First-principles data

* Mo5Ni4 in I4/mmm: r2SCAN density of states within about 0.2 eV of the Fermi energy 0.870 states/eV per atom
* La3PbN2 in I4/mmm, at the lattice parameters of La3SnN2: M06-SX density of states within about 0.2 eV of the Fermi energy 0.301 states/eV per atom
* La4Ir3Ge in Pmm2, external pressure of 6 GPa: MS-PBEl density of states within about 0.2 eV of the Fermi energy 0.541 states/eV per atom
* Ni2Co4Al3 in P-3m1, on the lattice of Ti2Co4Al3: r2SCAN+rVV10 density of states within about 0.2 eV of the Fermi energy 0.614 states/eV per atom, electron spin polarization in an energy window around EF -46.43 %, largest local spin magnetic moment μ_spin 1.606 μ_B
* CuAl8 in I4/mmm, +2% biaxial strain in the (001) plane: WC density of states within about 0.2 eV of the Fermi energy 0.342 states/eV per atom
* InN in P-6m2: HSE06 density of states within about 0.2 eV of the Fermi energy 0.061 states/eV per atom
* bcc Cr, biaxially strained by +0.5% in the (001) plane: OFR2 density of states within about 0.2 eV of the Fermi energy 0.658 states/eV per atom, average band velocity magnitude at EF 5.407 10⁵ m/s, energy difference ΔE with respect to the unstrained lattice 0.998 meV per atom, mean biaxial stress (tension positive) 2.947 GPa
* Np2Rh2Sn in P4/mbm: optPBE-vdW (remark: doubtful: the run may have ended in a false, metastable or unconverged electronic or spin state) density of states within about 0.2 eV of the Fermi energy 2.744 states/eV per atom, electron spin polarization in an energy window around EF 78.63 %
* MgLaNi2As2 in P-3m1: LDA density of states within about 0.2 eV of the Fermi energy 0.520 states/eV per atom
* CoMn3 in P4/nmm: PBEsol (remark: doubtful) density of states within about 0.2 eV of the Fermi energy 1.366 states/eV per atom, electron spin polarization in an energy window around EF -13.95 %, largest local spin magnetic moment μ_spin 0.706 μ_B, MAE (positive for easy axis) 0.022 meV per atom, uniaxial magnetocrystalline anisotropy constant Ku (positive for easy axis) 0.338 MJ/m³, mL (most magnetic element) 0.007 μ_B
* Co6InSb in P4/mmm: HSE12s density of states within about 0.2 eV of the Fermi energy 0.207 states/eV per atom, electron spin polarization in an energy window around EF 8.47 %, largest local spin magnetic moment μ_spin 1.833 μ_B
* Cr3Au in Pm-3n, on the lattice of V3Au: HSE06 density of states within about 0.2 eV of the Fermi energy 0.282 states/eV per atom, largest local spin magnetic moment μ_spin 2.801 μ_B
* Sc2CdGa2 in P4/mbm: PBEsol density of states within about 0.2 eV of the Fermi energy 0.628 states/eV per atom, Voigt–Reuss–Hill shear modulus 41.72 GPa, Hill-averaged Young's modulus 107.2 GPa, elastic stiffness coefficient c11 138.4 GPa, elastic stiffness coefficient c12 40.33 GPa, elastic stiffness coefficient c13 76.08 GPa
* NiSbSn in R-3m: HSE06 density of states within about 0.2 eV of the Fermi energy 0.399 states/eV per atom
* V8Zn in I4/mmm: r2SCAN (remark: doubtful: the average over energy may be far from the value at the Fermi level itself, and can even change the other way) density of states within about 0.2 eV of the Fermi energy 1.178 states/eV per atom
* Ca2PtNi3 in R-3m: vdW-DF-cx density of states within about 0.2 eV of the Fermi energy 0.864 states/eV per atom